When BiSb7 in #160 is calculated with PBEsol, the transverse speed of sound in a polycrystal is 1.874 km/s and the elastic Debye temperature is 197.9 K.